## Mn8Co13As8 (#119), (112) slab
r²SCAN results
surface energy: 1.50 J/m2

## chalcopyrite InAlAs2, (211) slab
r²SCAN results
surface energy: 0.87 J/m2

## Sr3YbO4 (#221), (310) slab
r²SCAN results
remark: perhaps lowered by a distortion
surface energy: 0.78 J/m2

## AgScHf2S6 (#162)
r2SCAN+rVV10 results
volume: 21.4 Å³/atom